| Crystal | Case | Functional | Remark | Result |
|---|---|---|---|---|
| NH2- and NH-covered beta-phase Si3N4(0001) (6.0 and 6.0 per nm², respectively) | O atom (in a molecule with no bond to the surface; bonded to C; one of 6 alike) of intact adsorbed dicobalt hexacarbonyl tert-butylacetylene, adsorption density 0.67 nm⁻² | HSE06 ΔSCF on r2SCAN+rVV10 geometries | its lab check passed, but had no case like this; less sure, as electrons probably drifted into a level that the hole pulls down | O 1s core ionization energy (relative to the vacuum level of the surface with no adsorbate, calibrated using one experimental peak) 538.53 eV |
| fully NH-covered TiN(111), with NH on the N sites that continue the bulk lattice | O atom (in HO2; bonded to O, and to Ti of the surface) of reacted O3 (split into HO2 (with H from the slab, on Ti) and O (on Ti)), adsorption density 1.08 nm⁻² | RPBE ΔSCF on r2SCAN+rVV10 geometries | its lab check passed, but had no case like this; an idealized termination; other products may be lower | O 1s core-level binding energy relative to E_F (calibrated against one experimental peak) 530.85 eV |
| am-HfO2 with a surface OH concentration of 6.7 per nm² | surface O atom (bonded to H and Hf, and to Al of the adsorbate; level with the adsorbate-free surface's top heavy atom) beside the adsorbed product of the step O-H* + AlCl3 → O-AlCl2* + HCl, adsorption density 0.84 nm⁻² | PBEsol ΔSCF on r2SCAN+rVV10 geometries | its lab check passed, but had no case like this; one small patch, and a learned potential made the glass; the product may have lower forms | O 1s core ionization energy (relative to the vacuum level of the surface with no adsorbate, calibrated using one experimental peak) 537.32 eV; oxygen 1s core-electron binding energy shift (ΔCEBE) from the same level in the substrate 2.81 eV |
| amorphous SiO2 film with Ru(0001) top and bottom electrodes and 1.1 × 10¹⁴ cm⁻² of extra oxygen | O atom (bonded to 1 Si at 1.62 Å and 1 Ru at 1.98 Å with an angle of 117°; 3.2 Å from the defect's centre; 1.9 Å into the amorphous SiO2 from the electrode's outer plane) at Si on Ru's site (in the electrode's outer plane) in a stack | PBEsol ΔSCF on r2SCAN geometries | atoms' shifts narrowly missed their lab check; one small model of the interface; the oxide's binding energies are probably too high | Fermi-level-referenced O 1s binding energy (calibrated with one measured line) 529.66 eV |
| pristine tungsten (110) substrate | O atom (in C3NiO3; bonded to C) of the adsorbed product of the step Ni(CO)4 → Ni(CO)3* + CO*, adsorption density 0.88 nm⁻² | PBEsol ΔSCF on r2SCAN+rVV10 geometries | its lab check passed, but had no case like this; the product may have lower forms; a charge-transfer final state, so the main line may lie higher | O 1s core-level binding energy relative to E_F (calibrated against one experimental peak) 532.69 eV |
| hydroxylated α-Al2O3 (0001) facet with bridge-bonded OH at a surface concentration of 15.3/nm² | O atom (bonded to W; accepting an H bond from O) of intact adsorbed WOCl4, adsorption density 0.73 nm⁻² | PBEsol ΔSCF on r2SCAN+rVV10 geometries | its lab check passed, but had no case like this; a bond of the surface opens; less sure, as electrons probably drifted into a level that the hole pulls down | O 1s core ionization energy (relative to the vacuum level of the surface with no adsorbate, calibrated using one experimental peak) 535.65 eV; oxygen 1s core-electron binding energy shift (ΔCEBE) from the same level in the substrate 1.31 eV |
| hydroxylated (001) surface of anatase TiO2 with 4.7 terminal OH groups per nm² | surface O atom (bonded to 2 H and Ti; donating an H bond to O; 0.1 Å above the adsorbate-free surface's top heavy atom) beside reacted SiH2I2 (split into H2ISi (on O) and I (on Ti)), adsorption density 0.78 nm⁻² | PBEsol ΔSCF on r2SCAN+rVV10 geometries | its lab check passed, but had no case like this; the real surface's full reconstruction is left out; other products may be lower | O 1s core ionization energy (relative to the vacuum level of the surface with no adsorbate, calibrated using one experimental peak) 538.77 eV; oxygen 1s core-electron binding energy shift (ΔCEBE) from the same level in the substrate 3.09 eV |
| α-cristobalite SiO2(101) surface with 4.9 single silanol groups per nm² | surface O atom (bonded to Si, and to Ta of the adsorbate; level with the adsorbate-free surface's top heavy atom) beside the adsorbed product of the step O-Ta(NMe2)4* + H → O-Ta(NMe2)3* + HNMe2 (earlier: Ta(NMe2)5 binds at O-H and loses NMe2 as HNMe2), adsorption density 0.61 nm⁻² | PBEsol ΔSCF on r2SCAN+rVV10 geometries | its lab check passed, but had no case like this; the product may have lower forms | O 1s core ionization energy (relative to the vacuum level of the surface with no adsorbate, calibrated using one experimental peak) 536.74 eV; oxygen 1s core-electron binding energy shift (ΔCEBE) from the same level in the substrate -1.20 eV |
| hydroxylated wurtzite-phase ZnO(10-10) carrying 3.0 terminal and 3.0 bridging OH with 3.0 co-adsorbed H2O per nm² | surface O atom (bonded to H and 3 Zn; donating an H bond to O; 1.6 Å below the adsorbate-free surface's top heavy atom) beside reacted MoF6 (turned into F6MoO (with O from the slab, on Zn)), adsorption density 0.75 nm⁻² | HSE06 ΔSCF on r2SCAN+rVV10 geometries | its lab check passed, but had no case like this; other products may be lower | O 1s core ionization energy (relative to the vacuum level of the surface with no adsorbate, calibrated using one experimental peak) 537.19 eV; oxygen 1s core-electron binding energy shift (ΔCEBE) from the same level in the substrate 2.24 eV |
| amorphous SiO2 film with Mo(110) top and bottom electrodes and 1.8 × 10¹⁴ cm⁻² of extra oxygen | O atom (bonded to 1 Si at 1.61 Å and 1 Ti at 1.89 Å with an angle of 99°; bonded to the added Ti; 3.3 Å into the amorphous SiO2 from the electrode's outer plane) at Ti on Si's site (2.5 Å into the amorphous SiO2 from the electrode's outer plane) in a stack | PBEsol ΔSCF on r2SCAN geometries | atoms' shifts narrowly missed their lab check; one small model of the interface; the stack has a lower, rebuilt form; includes a wider rearrangement of the stack; a final state screened by an electron from the metal, up to 1 eV under the poorly screened one; the oxide's binding energies are probably too high | Fermi-level-referenced O 1s binding energy (calibrated with one measured line) 530.59 eV |
| hydroxylated (0001) slab of hexagonal La2O3 (OH coverage: 10.0 nm⁻²) | surface O atom (bonded to 3 La, and to Si of the adsorbate; 0.1 Å below the adsorbate-free surface's top heavy atom) beside reacted SiMe3Cl (split into C3H9Si (on O) and Cl (on La)), adsorption density 0.83 nm⁻² | PBEsol ΔSCF on r2SCAN+rVV10 geometries | its lab check passed, but had no case like this; one of several forms of this termination; the surface is metastable, as it has a lower form; other products may be lower; a little less sure, as it converged slowly | O 1s core ionization energy (relative to the vacuum level of the surface with no adsorbate, calibrated using one experimental peak) 533.86 eV |
| pristine monoclinic ZrO2(001) | surface O atom (bonded to H and 2 Zr; 0.1 Å below the adsorbate-free surface's top heavy atom) beside reacted MeOH (split into CH3O (on Zr) and H (on O)), adsorption density 0.93 nm⁻² | r2SCAN ΔSCF on r2SCAN+rVV10 geometries | its lab check passed, but had no case like this; the surface is metastable, as it has a lower form; other products may be lower | O 1s core ionization energy (relative to the vacuum level of the surface with no adsorbate, calibrated using one experimental peak) 537.00 eV; oxygen 1s core-electron binding energy shift (ΔCEBE) from the same level in the substrate 1.32 eV; ΔBE_initial(O 1s) vs. substrate peak 0.29 eV; final-state (screening) contribution to the O 1s binding energy shift from the substrate line 1.03 eV |